Ge(111), with one H on each top Ge atom, etch step (*Ge)GeH3 + *Ge-H → *Ge + *Ge + GeH4(g) (GeH4 leaving, with a neighbour's H; once the site has reacted with 2 H2), 1.25 nm² cell by RPBE//r2SCAN+rVV10 (remark: not checked against measurements; may include the relief of strain in an etched pit) -> reaction energy to the adsorbed products, before desorption 0.05 eV
bixbyite In2O3 (Ia-3), C on O's site next to Ga on In's site, charge +3, spin 1/2, on the In site with 6 O at a mean 2.19 Å, about C1 symmetry, nucleus: In with 5 O at 2.09 to 2.31 Å, 3.4 Å from the atom with the most spin by DD-PBE0 on HSE06 geometries (remark: probably depends on the cell's size) -> ¹¹⁵In nuclear quadrupole coupling constant 224 MHz, net unpaired spin inside the atomic Voronoi polyhedron 0.011 electrons
Si, $\mathrm{Au_{Si}}$–$\mathrm{In_{Si}}$ complex, charge +1, spin 1/2, about Cs symmetry, nucleus: Si with 4 Si at 2.35 to 2.36 Å, 3.73 Å from the atom with the most spin, mean of 2 alike by PBEsol on HSE06 geometries -> net unpaired spin inside the atomic Voronoi polyhedron 0.025 electrons
SrTiO$_{3}$ with an amorphous structure, reaction Ti-O + H2 → Ti-H + H-O of one molecule with one Ti-O bond, at one 1.84 Å bond picked for a low product, with the attacked Ti bonded to 5 O, and the leaving O to 1 Ti and 4 Sr at angles of 89°, 95°, 105° and 159° to the bond by r2SCAN+rVV10 (remark: a learned potential made the glass) -> calculated E$_{g}$(Γ) before the molecule arrives 3.64 eV, calculated zone-centre energy gap of the cell before the neighbouring molecule reacts 3.62 eV
D1a WNi$_{4}$, single-crystalline, specularity parameter p = 0, average over crystal orientations by RPBE + a Boltzmann size-effect model (remark: not checked against measurements; its bulk resistivity comes from a calculation that missed its lab check) -> square-wire resistivity at 295 K and 5 nm linewidth 57.9 uOhm cm, square-wire resistivity at 295 K and 10 nm linewidth 44.0 uOhm cm, square-wire resistivity at 295 K and 20 nm linewidth 37.2 uOhm cm, square-wire resistivity at 295 K and 50 nm linewidth 33.3 uOhm cm
Ge–Ge bond-breaking reaction of NH$_{4}$⁺/HF$_{2}$⁻ with GeH(GeH$_{3}$)$_{2}$-GeH$_{3}$, a cluster model for germanium, in water, microsolvated by 3 additional H2O, c(preassociated etchant) = 1 mol/L, direct path without an adduct by ωB97M-V/SMD//B3LYP-D4 (remark: this method missed its lab check) -> ΔG(separated reactants → reactant complex) at 25 °C 23.4 kJ mol⁻¹, Gibbs energy with respect to the infinitely separated reactants of the intermediate with the bond cleaved and a new group attached to the centre at 25 °C 152.0 kJ mol⁻¹, Gibbs energy ΔG of the post-reactive complex relative to the reactants at infinite separation (25 °C) 40.3 kJ mol⁻¹
NaCl-type AlN with 8.33% Sr and 8.33% Sn substitution on the cation sublattice, stress-free, Al$_{40}$Sr$_{4}$Sn$_{4}$N$_{48}$ SQS supercell, one configuration by DFT-r2SCAN (remark: not checked against measurements) -> lattice parameter a 4.245 Å
the reaction AlH(CH3)* → AlH* + CH3* on Al/Ru-terminated RuAl(110) by optB88-vdW//rev-vdW-DF2 (remark: this method puts whole depositions too far uphill) -> surface reaction energy ΔE, each adsorbate in its own cell 0.77 eV